Calculated properties

Calculations on MnSb7As24Te48 in No. 8 with r²SCAN+rVV10 yield an average volume per atom of 31 Å³ per atom.
Calculations on La2Ni4GaSi3 in No. 99 with r2SCAN yield a ρ of 6.65 g cm⁻³, a signed distance to the hull of all other phases (positive above) of 26 meV atom⁻¹, an E_coh of 5.05 eV atom⁻¹ and a N(EF) of 0.77 per eV per atom.
With r²SCAN+rVV10, we obtain for ZrSnSe4(001) surface in No. 10 a surface energy per unit area of 0.1 J/m^2.
With the study of a defect (r²SCAN, against HSE06's band edges), we obtain for a Fe_Bi center in Bi7Ta3O18 in No. 12 a ΔHf of the defect at EF = E_VBM + Eg/2 in its most favorable growth limit of 0.82 eV.